Calculated properties

We ran r2SCAN on Li₂AcV₂O₆ (I4/mmm) and found that its total magnetic moment per atom is 0.00 μB per atom.

When AuCrTiMoO₆ (P2₁/c) is calculated with r²SCAN+U, the total magnetic moment per atom is 0.00 μB per atom.

We ran r2SCAN on Mo₃C₂ (R3̄c) and found that its total magnetic moment per atom is 0.00 μB per atom.

We ran r²SCAN+U on CuMn₃F₈ (P1) and found that its total magnetic moment per atom is 0.00 μB per atom.

When BaZr₂F₁₀ (C2/c) is calculated with r2SCAN, the total magnetic moment per atom is 0.00 μB per atom.

When Cs2AuBi (P21/m) is calculated with r2SCAN, the total magnetic moment per atom is 0.00 μB per atom.

When LaSc₂Ge₃ (Cm) is calculated with r2SCAN, the total magnetic moment per atom is 0.00 μB per atom.

We ran r²SCAN+rVV10 on YC (P6̄m2) and found that its total magnetic moment per atom is 0.05 μB per atom.

When Si3N4 (Imma) is calculated with r2SCAN, the total magnetic moment per atom is 0.00 μB per atom.

We ran r²SCAN+rVV10 on GeBPO₅ (P2₁2₁2₁) and found that its total magnetic moment per atom is 0.00 μB per atom.

When CuSc₃O₆ (P1̄) is calculated with r2SCAN, the total magnetic moment per atom is 0.00 μB per atom.

We ran r2SCAN on YNb₃C₃ (R3m) and found that its total magnetic moment per atom is 0.00 μB per atom.

We ran r2SCAN on UCo₅ (R3̄m) and found that its total magnetic moment per atom is 0.82 μB per atom.

When Nb₃N₂ (C2/m) is calculated with PBEsol, the total magnetic moment per atom is 0.00 μB per atom.

When V₄MnNiIrSn (Pmmm) is calculated with r2SCAN, the total magnetic moment per atom is 0.34 μB per atom.

We ran r2SCAN on GaGe₂As (R3m) and found that its total magnetic moment per atom is 0.00 μB per atom.